First-principles data

[PBEsol] AlSr2O4 in I4/mmm: lowest optical phonon at the zone centre (negative if imaginary) = 123.5 cm⁻¹
[HSE06+D3(BJ)] S in P2_12_12_1, neutral vacancy (site 2 of 4), 32-atom supercell, referenced to the pure elements (remark: doubtful: it includes the strain energy of another functional's geometry): formation energy = 0.17 eV
[SCAN+rVV10] CaC12 in P6/mmm (remark: doubtful: it includes the strain energy of another functional's geometry): formation energy = -0.08 eV/atom
[EAM (force field)] PtNi5W2 in C2, intermediate pair configuration: interaction energy of the pair (negative for attraction) = -2.972 eV
[r2SCAN] hexagonal Laves phase Ir2Mg, neutral missing iridium atom (6-fold site), simulation box of 36 atoms: mean outward shift of the defect site's first shell of neighbours = -0.011 Å, largest shift of a host atom = 0.030 Å
[r2SCAN] Al4CdMnO8 in F-43m: net magnetic moment = 0.36 μB/atom
[TM] CaH2 in Fm-3m: onset of strong absorption (10 per μm) = 3.454 eV, reflectance at 589 nm = 12.86 %, refractive index at 589 nm = 2.118, extinction coefficient at 589 nm = 0.000, refractive index at 193 nm = 1.673, extinction coefficient at 193 nm = 0.731
[HLE16] CdSr2As2 in Cmc2_1, (100) surface plane, 6.6 Å thick film: ionization energy = 4.37 eV
[PBEsol] Ti2As, (001) film, about 14 Å thick, with Nb for the outermost Ti: mean distance to the nearest neighbour = 2.586 Å, height between the outermost atoms = 11.59 Å, distance from a replaced site to the nearest atom of the rest of the film = 2.584 Å
[PBEsol] Y2Mg9Sr in C2/m, calcium dopant on a magnesium site (site 2 of 3), 1 of 27 replaced: density of states within about 0.4 eV of the Fermi level = 0.860 states/eV per atom
[r2SCAN] Nb2Ta8C7S in Cm, pair in the close arrangement: density of states within about 0.4 eV of the Fermi level = 0.335 states/eV per atom, interaction energy of the pair (negative for attraction) = -0.580 eV
[optPBE-vdW] Pt2PdNi6 in P42/mnm, (100) surface, 15.3 Å film: net magnetic moment = 0.57 μB/atom
[PBEsol] CuCo6 in C2/m, gold dopant on a cobalt site (next to 10 Co and 2 Cu), 1 of 30 replaced: substitution energy = 0.68 eV
[PBEsol] Mo7Nb9 in Pm-3m, chromium dopant on a molybdenum site (site 2 of 3), 1 of 14 replaced: substitution energy = 0.55 eV
[PBEsol] HfGe in Cmcm, (100) surface plane, 9.3 Å thick film: surface energy = 2.20 J/m2
[HSE06] Ga4BAs3Sb2 in R3m, (11-20) surface, 8.0 Å film: ionization energy = 5.10 eV
[HSE06] Ge5Si4C in R3m, (11-20) surface plane, 3.8 Å thick film (remark: doubtful: it includes the strain energy of another functional's geometry): surface energy = 0.74 J/m2
[PET-OMat-S (machine-learned potential)] TiFe4Zn in F-43m, Ag substituting for Zn, 1 in 4: substitution energy = 0.83 eV
[HSE06] Sr3CaS4 in Cmmm, N substituting for S (next to 1 Ca and 5 Sr), 1 in 16: lattice constant a = 8.392 Å, lattice constant b = 11.86 Å, lattice constant c = 4.164 Å, mean distance from the doped site to its 6 nearest neighbours = 2.832 Å, change in volume per atom = -1.892 %
[TM] TiZrSi2Se2 in P4mm, neutral missing zirconium atom, simulation box of 48 atoms: calculated gap between filled and empty levels = 0.000 eV
[HSE12] Sc2AsTe in P6_3/mmc: calculated band gap = 0.00 eV
[PET-OMAD-S+D3(BJ) (machine-learned potential)] GaIn4As3Sb2 in Cm: formation energy = -0.07 eV/atom
[rVV10] CoCl3 in C2/m, sheet, 3 layers thick (remark: doubtful): hole mass (harmonic mean over directions) = 2.597 m_e
[r2SCAN+D3(BJ)-ATM] orthorhombic ZrSrO3 in Pnma, hafnium dopant on a strontium site, 1 of 8 replaced: substitution energy = 4.35 eV
[PBEsol] CrK2FrO4 in I-42m: density of states within about 0.2 eV of the Fermi level = 0.624 states/eV per atom, spin polarisation near the Fermi level = 100 %, shear modulus (Hill average) = 10.71 GPa, Young's modulus (Hill average) = 29.18 GPa, elastic constant C11 = 71.35 GPa, elastic constant C12 = 18.20 GPa
[HSE06] NiAs-type BaO in P6_3/mmc, (10-10) surface plane, 16.2 Å thick film: calculated band gap = 1.75 eV; vs experiment: bulk BaO (Fm-3m): band gap 4.2 eV (single crystal)
[r2SCAN] Ge6SiC in Cm, (010) surface plane, 3.8 Å thick film: electron affinity = 4.30 eV
[r2SCAN+rVV10] NiPS in P2_1/c, (100) surface plane, 11.0 Å thick film: surface energy = 0.55 J/m2
[r2SCAN] GaNiV in I4mm, neutral nickel antisite on the vanadium site, simulation box of 27 atoms: density of states within about 0.4 eV of the Fermi level = 0.765 states/eV per atom
[HSE06] Sn2Ga3PtY3 in P-62m, (10-10) surface plane, 6.3 Å thick film (remark: doubtful): work function = 3.55 eV
[r2SCAN+D4] Lu2O2S in P-3m1, nitrogen dopant on an oxygen site, 1 of 12 replaced: net spin moment of the cell = 1 μB, largest spin moment on one atom = 0.641 μB
[HSE06] ZnHg2Cd3Te6 in P1, neutral zinc antisite on the cadmium site (site 2 of 3), 36-atom supercell, referenced to the pure elements (remark: doubtful: it includes the strain energy of another functional's geometry): formation energy = -0.11 eV